compound & space group & system & method & calculated electronic band gap [eV] \\
\hline
Sn$_2$Ge$_2$SSe$_3$ & No. 6 & under an applied pressure of 4 GPa & r²SCAN & 0.31 \\
GaAlBi$_2$O$_6$ & No. 148 & under an applied pressure of 15 GPa & HSE06@PBE & 3.68 \\
Ga$_2$FeMnF$_{10}$ & No. 12 & - & r²SCAN & 1.38 \\
GaInCu$_2$O$_4$ & No. 10 & uniaxially strained by -2% along [100] & revPBE+D3(BJ) & 0.29 \\